Simulation summary

At the r2SCAN with HSE06's shift level, glassy Zn0.47Si0.21Sn0.17W0.15O1.68 (remark: a learned potential made the glass) shows a calculated Tauc gap of 3.964 eV and a refractive index at 633 nm of 1.901. According to a learned potential, glassy S0.7Ge0.21Si0.09 has a density of 2.098 g/cm³, a number density of 31.409 atoms/nm³ and a mean coordination of 2.611. According to r2SCAN+rVV10, amorphous Hf54Ta25La21 oxide (remark: a learned potential made the glass; this method failed its lab check; its conductivities tend to be low) has a Allen-Feldman thermal conductivity (600 K) of 0.917 W/(m K). According to r2SCAN+rVV10, glassy Se0.68As0.32 (remark: a learned potential made the glass; this method failed its lab check; its conductivities tend to be low) has a Allen-Feldman thermal conductivity (100 K) of 0.135 W/(m K), a Allen-Feldman thermal conductivity (150 K) of 0.143 W/(m K), a Allen-Feldman thermal conductivity (200 K) of 0.147 W/(m K), a Allen-Feldman thermal conductivity (250 K) of 0.148 W/(m K), a Allen-Feldman thermal conductivity (400 K) of 0.151 W/(m K) and a Allen-Feldman thermal conductivity (500 K) of 0.151 W/(m K). According to DFT-r2SCAN, glassy hafnium lanthanum aluminum oxynitride (La/(Hf+La+Al) = 0.17, Al/(Hf+La+Al) = 0.14, N/(N+O) = 0.27) (remark: a learned potential made the glass) has a static dielectric constant of 21.115. At the r2SCAN+rVV10 level, amorphous Ge32As24Te44 (remark: a learned potential made the glass; its conductivities tend to be high) shows a Cahill-Pohl minimum thermal conductivity at 300 K of 0.30 W/(m K), a Cahill-Pohl minimum thermal conductivity at high temperature of 0.31 W/(m K), a longitudinal speed of sound of 2.55 km/s and a transverse speed of sound of 1.41 km/s. According to DFT-r2SCAN, a-Co0.55B0.23Cr0.22 (remark: a learned potential made the glass) has a harmonic heat capacity (500 K) of 0.505 J/(g K) and a harmonic heat capacity (600 K) of 0.514 J/(g K). According to r2SCAN+rVV10, glassy Zn0.6Sn0.32Al0.08O1.36 (remark: a learned potential made the glass) has a harmonic heat capacity (500 K) of 0.524 J/(g K) and a harmonic heat capacity (600 K) of 0.540 J/(g K). According to r2SCAN+rVV10, glassy Zn0.47Sn0.37Ga0.16O1.45 (remark: a learned potential made the glass) has a Cahill-Pohl minimum thermal conductivity at 300 K of 0.98 W/(m K), a Cahill-Pohl minimum thermal conductivity at high temperature of 1.1 W/(m K), a longitudinal speed of sound of 5.28 km/s and a transverse speed of sound of 2.65 km/s. According to DFT-r2SCAN, an interstitial copper atom in glassy O-Si (33.3 at.% Si, balance O) (avg. over sites) (remark: the same calculation in HSE06 failed its lab check; a learned potential made the glass) has a transition level above valence band (+2/+1) of -0.10 eV, a transition level above valence band (+1/0) of 4.53 eV, a transition level above valence band (0/-1) of 4.67 eV and a transition level above valence band (+1/-1) of 4.60 eV. According to r2SCAN+rVV10, glassy Zr0.36La0.26Si0.26Al0.12O1.81 (remark: a learned potential made the glass) has a harmonic heat capacity (500 K) of 0.560 J/(g K) and a harmonic heat capacity (600 K) of 0.583 J/(g K). At the r2SCAN+rVV10 level, amorphous Si88Ti12 oxide (remark: a learned potential made the glass; the cells have voids; this method failed its lab check; its conductivities tend to be low) shows a Allen-Feldman thermal conductivity at 300 K of 0.902 W/(m K) and a thermal diffusivity at 300 K of 0.525 mm²/s. At the r2SCAN+rVV10 level, glassy Ta0.63Al0.24La0.13O2.13 (remark: a learned potential made the glass) shows a Cahill-Pohl minimum thermal conductivity at 300 K of 0.80 W/(m K), a Cahill-Pohl minimum thermal conductivity at high temperature of 0.87 W/(m K), a longitudinal speed of sound of 4.23 km/s and a transverse speed of sound of 2.33 km/s. According to r2SCAN+rVV10, glassy Ta0.93Si0.07O2.46 (remark: a learned potential made the glass) has a density of 7.032 g/cm³, a Young's modulus of 85.350 GPa, a mean coordination of the cations of 5.381, a mean bond length of 1.928 Å and a formation energy of -3.011 eV/atom. At the DFT-HSE06 level, a rhodium-for-titanium substitution in glassy O-Ti (33.3 at.% Ti, balance O) (avg. over sites) (remark: this method missed its lab check; a learned potential made the glass) shows a vertical level above valence band (charge +1 to 0) of 2.57 eV, a vertical level below conduction band (charge +1 to 0) of 1.67 eV, a vertical level above valence band (charge 0 to +1) of 0.44 eV, a vertical level below conduction band (charge 0 to +1) of 3.80 eV, a vertical level above valence band (charge 0 to -1) of 2.83 eV and a vertical level below conduction band (charge 0 to -1) of 1.41 eV. According to r2SCAN+rVV10, amorphous Hf82Lu18 oxide (remark: a learned potential made the glass; this method failed its lab check; its conductivities tend to be low) has a Allen-Feldman thermal conductivity (600 K) of 0.995 W/(m K).